Computed values

We ran SCAN+rVV10 on Pb2SnS2I2 in No. 12 and found that its energy relative to the composition-weighted average of Pb3S2I2 and Sn3S2I2 in their C2/m forms is 8.082 meV/atom.